## In7As3Sb4 in C2/m, Si substituting for In (next to 1 As and 5 Sb), 1 in 21
rev-vdW-DF2 results
remark: doubtful: it includes the strain energy of another functional's geometry
substitution energy: 0.65 eV

## Ba2MnO4(001) surface in I4/mmm, 13.1 Å film
r²SCAN+rVV10 results
remark: not the ground state
surface energy: 0.53 J/m²

## SrBaCaNSb in Pmmm
r2SCAN results
shear modulus (Hill average): 37.67 GPa
Young's modulus (Hill average): 90.00 GPa
energy of mixing from SrCa2NSb and SrBa2NSb in the P4/mmm structure: 42.22 meV/atom
Poisson's ratio (Hill average): 0.194
longitudinal speed of sound in a polycrystal: 4.596 km/s
transverse speed of sound in a polycrystal: 2.831 km/s

## ordered Sn0.5Si2Ge1.5C in Cm, neutral C(i), 30-atom cell
GFN1-xTB (tight binding) results
density of states within about 0.4 eV of the Fermi level: 0.228 states/eV per atom

## TiV in P4/nmm, (001) surface, 12.9 Å film
LDA results
remark: doubtful: it includes the strain energy of another functional's geometry
surface energy: 1.70 J/m²

## Y2ScAlO6(11-20) surface in R-3, 5.5 Å film
HSE03 results
ionization potential: 6.85 eV

## Ga7P3AsSb3 in P1, neutral V(P) (site 1 of 3), 42-atom cell, from the pure elements
HSE06 results
remark: doubtful: it includes the strain energy of another functional's geometry
defect formation energy: 3.51 eV

## ordered PbS0.75Se0.25 in R-3m, neutral V(S) (site 2 of 2), 32-atom cell
rVV10 results
net spin moment of the cell: 0.000 μB
largest spin moment on one atom: 0.000 μB

## In4Al3As7 in Imm2, S(As) (next to 3 Al and 1 In), 1 in 14
r2SCAN results
lattice constant a: 4.211 Å
lattice constant b: 29.45 Å
lattice constant c: 5.855 Å
mean distance from the doped site to its 4 nearest neighbours: 2.536 Å
change in volume per atom: 0.029 %

## Sc5SiSe3S in Cm
HSE12s results
volume: 19.7 Å³ per atom

## ordered Sn1.5Ge0.5SiN4 in R3m, neutral V(N) (next to 1 Ge), 28-atom cell
optB88-vdW results
calculated gap between filled and empty levels: 0.000 eV

## TiNb4(110) surface in C2/m, 13.0 Å film
optB86b-vdW results
work function: 4.21 eV

## Cd3Hg2STe4 in R3m
HSE06 results
calculated smallest direct gap: 0.593 eV

## As2SSe2 in C2/m, I substituting for Se (3-fold site), 1 in 12
r²SCAN+rVV10 results
remark: doubtful: it includes the strain energy of another functional's geometry
substitution energy: 0.22 eV

## LaAgInGa(110) surface in F-43m, 10.0 Å film
MACE-MPA-0 (machine-learned potential) results
surface energy: 0.64 J/m²

## ordered Cd0.8Hg0.2S0.8Te0.2(100) surface in Imm2, 8.5 Å film
HSE06 results
ionization potential: 5.74 eV

## Pb3TeO4I2 in C2, neutral V(O), 30-atom cell
HSE06 results
calculated widest gap near the Fermi level: 1.970 eV
calculated gap between filled and empty levels: 1.970 eV

## weberite-type MgAg2GaF7, O(F) (next to 1 Ga), 1 in 28
LDA results
remark: doubtful: it includes the strain energy of another functional's geometry
substitution energy: 1.98 eV

## In3As2Sb in P-3m1, neutral Sb(i), 24-atom cell, from the pure elements
mBEEF results
remark: doubtful: it includes the strain energy of another functional's geometry
defect formation energy: 1.40 eV

## In7GaPAs7 in P1
r²SCANh+SOC results
calculated widest gap near the Fermi level: 0.621 eV
calculated gap between filled and empty levels: 0.621 eV

## CsVMo2O8, film with its surfaces parallel to the (10-10) planes, about 15 Å thick
HSE06 results
ionization potential: 4.83 eV

## TaPt12Al3 in P4/mmm, neutral Pt(Al) (site 2 of 2), 32-atom cell
PBEsol results
density of states within about 0.4 eV of the Fermi level: 0.577 states/eV per atom

## monoclinic Ba2TiO4
DD-r²SCANH results
calculated widest gap near the Fermi level: 7.041 eV
calculated gap between filled and empty levels: 7.041 eV

## BaLaNi2As2 in P-3m1
vdW-DF-C09 results
calculated band gap: 0.00 eV